[r²SCAN+rVV10] bare amorphous InGaZnO4 substrate, surface In atom (bonded to 4 O, and to N of the adsorbate; 1.0 Å below the adsorbate-free surface's top heavy atom) beside intact adsorbed In(NMe2)3, adsorbed at an areal density of 0.86/nm² (remark: one small patch, and a learned potential made the glass): d_min(In–O) = 1.99 Å, maximum In–O bond length = 2.41 Å, In–N bond length to the adsorbate = 2.26 Å